Calculated properties

A Zn atom (neighbours O at 1.95, 1.99, 1.99 and 2.22 Å; nearest metal Ga at 3.03 Å; 2.03 Å from the defect) at an O vacancy (charge +1; the missing O was bonded to 1 In, 1 Ga and 2 Zn; nearest metals Ga at 1.9 Å, Zn at 2.0 Å, In at 2.5 Å, Zn at 2.6 Å and Zn at 3.3 Å) in amorphous form of InGaZnO$_{4}$ was studied in LAK on r²SCAN geometries (remark: a learned potential made the glass; it may ionize in a larger cell; this form is never the stable one in HSE06), where its net s spin on the atom (in its PAW sphere) equals 0.014 electrons, its net p spin on the atom (in its PAW sphere) equals 0.015 electrons and its net d spin on the atom (in its PAW sphere) equals 0.009 electrons.